Within HSE06-D3(BJ)//r²SCAN+rVV10, the reaction O-ZnCl* + H2O → O-Zn(OH)* + HCl (co-reactant's ligand exchange; following O-H* + ZnCl2 → O-ZnCl* + HCl; the grafted Zn is bonded to one O and one OH of the surface) on hydroxylated (110) face of rutile SnO₂ with 4.7 terminal OH and 4.7 bridging OH per nm² (surface cell area 1.29 nm²) (remark: not checked against measurements; other bonds change too; sensitive to the slab's thickness) is found to have a reaction energy (from the separated reactants to the separated products) of 0.86 eV.
Within ωB97M-V//r²SCAN+rVV10, the ligand transfer F* + GeCl4 → Cl* + GeFCl3, which hands Cl to a top Sn atom (originally bonded to 6 F) on SnF₄ surface with (001) orientation (surface unit cell of 1.65 nm²) (remark: not checked against measurements) is found to have an adsorption energy before reaction (negative if bound) of -0.40 eV, a reaction energy (from the separated reactants to the separated products) of -0.26 eV, a reaction energy (from the separated reactants to the adsorbed products, before desorption) of -0.79 eV and a desorption energy of the gaseous product of 0.53 eV.